Computed values

crystal & space group & theory & result \\
\hline
K$_2$LiMnCl$_6$ & P-3m1 & r2SCAN & mean Mn spin magnetic moment including the spin polarization it induces 3.99 μB \\
La$_8$P$_3$Te$_4$Se & R-3m & r2SCAN+rVV10 & imaginary part of the dielectric constant due to interband transitions at 3 eV 5.1; imaginary part of the dielectric constant due to interband transitions at 5 eV 8.8 \\
TaNb4Au & P2/m & r2SCAN & imaginary part of the dielectric constant due to interband transitions at 3 eV 18; imaginary part of the dielectric constant due to interband transitions at 5 eV 13 \\
FrWF$_6$ & C2/c & r2SCAN+U & mean Bader atomic volume of francium 40.4 Å3; mean Bader atomic volume of tungsten 9.5 Å3; mean Bader atomic volume of fluorine 17.2 Å3 \\
NaInGeS$_3$ & P2$_1$/m & HSE06 & theoretical min. direct gap 1.87 eV; theoretical band gap with SOC 1.69 eV \\
V$_4$Si$_2$C & Pbam & r2SCAN & V-3d N(E$_F$) per eV per V atom 0.90; Si-3p N(E$_F$) per eV per Si atom 0.094; C-2p N(E$_F$) per eV per C atom 0.037 \\
Ba3Ca2Sb4 & C2/m & r2SCAN+rVV10 & Ba 5p electron count per atom (filled states) 6.0; E$_F$-referenced center of mass of the occupied Ba 5p partial DOS -13.58 eV; Sb 5s electron count per atom (filled states) 1.8; E$_F$-referenced center of mass of the occupied Sb 5s partial DOS -8.20 eV; Sb 5p electron count per atom (filled states) 4.7; E$_F$-referenced center of mass of the occupied Sb 5p partial DOS -1.32 eV \\
CrCoNi$_6$ & Amm2 & r2SCAN & Cr magnetic moment -2.57 μB; Co magnetic moment 1.86 μB \\
Ni$_5$As & Cmmm & r2SCAN & enthalpy of formation -0.1 eV per atom \\
KAmO$_3$ & Pm-3m & r2SCAN & m$_e$* (DOS) 8.6 m₀; effective conduction band density of states (300 K) 6.4e+20 per cm³; splitting between the lowest CB and the next like-spin CB 0.00 eV; hole effective mass 2.0 m₀; valence band DOS mass 4.8 m₀; valence-band effective DOS at room temperature 2.6e+20 per cm³ \\
EuO2 & C2/m & r2SCAN & total magnetic moment per atom 0.0 Bohr magnetons per atom \\
MgMn$_5$Cr(PO$_4$)$_6$ & P1 & r2SCAN+U shifted to the HSE06 gap & 589 nm refractive index along an indicatrix axis inclined at 59° to a 1.75; refractive index n at 46° from [010] (λ = 589 nm) 1.82; 589 nm refractive index along an indicatrix axis inclined at 35° to a 1.90 \\
Ta$_2$ZnGa$_2$Al$_3$ & P-4m2 & r2SCAN & optical absorption per unit volume of a small spherical particle in water between 400 and 700 nm 7.2 μm²/μm³; optical absorption per unit volume of a small spherical particle in water between 700 and 1350 nm 3.8 μm²/μm³ \\
Rb2 Se6 U1 Y2 & #12 & r2SCAN+rVV10 & principal component of the electric field gradient at the rubidium site -4.53 ×10²¹ V/m²; electric field gradient asymmetry η at the rubidium nucleus 0.05; size of the Rb NMR quadrupolar coupling C$_Q$ 14.6 MHz; frequency of the uppermost Rb NQR line 7.32 MHz; principal component of the electric field gradient at the yttrium site 1.36 ×10²¹ V/m²; electric field gradient asymmetry η at the yttrium nucleus 0.13 \\
ordered Hf$_{1.5}$Zr$_{0.5}$Ru & P4/mmm & r2SCAN & colour parameter L* 79; CIELAB red-green coordinate a* 1; b* 3; C*$_{ab}$ 3 \\
Fe$_3$Pd$_6$Pt & P2$_1$/m & r2SCAN & mean Bader charge on iron atoms 0.79 e; mean Bader charge on palladium atoms -0.33 e; mean Bader charge on platinum atoms -0.39 e \\
VPt$_6$Sb & P4/mmm & r2SCAN & R at λ = 450 nm 61 %; R at λ = 550 nm 59 %; R at λ = 633 nm 59 %; R at λ = 650 nm 59 % \\
Sr$_5$Pt$_2$Sn & I4/mcm & r2SCAN & mean Bader atomic volume of strontium 23.4 Å3; mean Bader atomic volume of platinum 39.6 Å3; mean Bader atomic volume of tin 65.0 Å3 \\
Mg$_5$NiPd$_6$ & Immm & r2SCAN & enthalpy of formation -0.6 eV per atom \\
TaCu3Po2Se2 & Cmm2 & r2SCAN+rVV10 & conduction-band effective mass 0.92 m₀ \\
Li4TiF7 & Imm2 & r2SCAN+U & conduction-band effective mass 38.00 m₀ \\
Sr$_2$CoO$_4$ & Cmce & r2SCAN+U & principal component of the electric field gradient at the strontium site -1.18 ×10²¹ V/m²; electric field gradient asymmetry η at the strontium nucleus 0.00; size of the Sr NMR quadrupolar coupling C$_Q$ 8.73 MHz; frequency of the uppermost Sr NQR line 1.46 MHz; principal component of the electric field gradient at the cobalt site 9.51 ×10²¹ V/m²; electric field gradient asymmetry η at the cobalt nucleus 0.35 \\
YIrIn & P-62m & r2SCAN & Y-4d N(E$_F$) per eV per Y atom 0.64; Ir-5d N(E$_F$) per eV per Ir atom 0.44; In-5s N(E$_F$) per eV per In atom 0.042; In-5p N(E$_F$) per eV per In atom 0.53 \\
HfRuIr$_2$ & P4/mmm & HSE06 & theoretical electronic band gap 0.0 eV \\
YCo2Sb2 & I4/mmm & r2SCAN & optical absorption per unit volume of a small spherical particle in water between 400 and 700 nm 16 μm²/μm³; optical absorption per unit volume of a small spherical particle in water between 700 and 1350 nm 6.6 μm²/μm³ \\
AgCuIrF$_6$ & P4$_2$nm & r2SCAN & enthalpy of formation -1.5 eV per atom \\
cubic antiperovskite PdCu$_3$N & - & HSE06 & theoretical electronic band gap 0.0 eV \\
Sr$_2$IrZn$_7$ & P-4m2 & r2SCAN & principal component of the electric field gradient at the strontium site 1.03 ×10²¹ V/m²; electric field gradient asymmetry η at the strontium nucleus 0.92; size of the Sr NMR quadrupolar coupling C$_Q$ 7.56 MHz; frequency of the uppermost Sr NQR line 1.17 MHz \\
Sr$_2$SeO$_5$ & I4mm & r2SCAN & mean Bader charge on strontium atoms 1.65 e; mean Bader charge on selenium atoms 2.79 e; mean Bader charge on oxygen atoms -1.22 e \\
ZnZrTe$_2$ & Amm2 & r2SCAN & Zn 3d electron count per atom (filled states) 10; E$_F$-referenced center of mass of the occupied Zn 3d partial DOS -7.72 eV; Zr 4d electron count per atom (filled states) 3.2; E$_F$-referenced center of mass of the occupied Zr 4d partial DOS -2.82 eV; Te 5s electron count per atom (filled states) 1.8; E$_F$-referenced center of mass of the occupied Te 5s partial DOS -12.13 eV \\
VTe$_3$ & P2$_1$/m & r2SCAN+rVV10 & theoretical band gap with SOC 0.00 eV \\
Sr2Ni3CuAs4 & P-4m2 & r2SCAN & imaginary part of the dielectric constant due to interband transitions at 0.5 eV 59; imaginary part of the dielectric constant due to interband transitions at 0.75 eV 46; imaginary part of the dielectric constant due to interband transitions at 1 eV 32; imaginary part of the dielectric constant due to interband transitions at 1.25 eV 16; imaginary part of the dielectric constant due to interband transitions at 1.5 eV 12; imaginary part of the dielectric constant due to interband transitions at 2 eV 5.7 \\